Calculations on the (100) surface of Cs2N3Br [P4/mbm] (6.3 Å film) with HSEsol yield a valence band maximum below the vacuum level of 5.81 eV.
With HISS, we obtain for a nanosheet of CoC4N2H4Cl2 [Cmmm] (1 layer) a valence band maximum below the vacuum level of 6.92 eV.
Calculations on InGa2BAs4(010) [Cm] (5.9 Å film) with r2SCAN yield a valence band maximum below the vacuum level of 5.22 eV.
Calculations on the (100) surface of Ca2HfO4 [Pbam] (14.2 Å film) with HSE06 yield a valence band maximum below the vacuum level of 6.58 eV.
With PBEsol, we obtain for the (11-20) surface of Al4PAs3 [P3m1] (7.9 Å film) a valence band maximum below the vacuum level of 5.63 eV.
With HSE06, we obtain for CuAlSSe(010) [Cc] (3.8 Å film) a valence band maximum below the vacuum level of 6.63 eV.
With r2SCAN, we obtain for the (100) surface of RbMgBi [P4/nmm] (12.4 Å film) a valence band maximum below the vacuum level of 3.43 eV.
Calculations on AcOBr(101) [P4/nmm] (11.1 Å film) with r2SCAN yield a valence band maximum below the vacuum level of 4.40 eV.